DFT (r2SCAN) gives As1 Hf1 Rb1 S1 (P4/nmm) a volume of 31 Å³ per atom.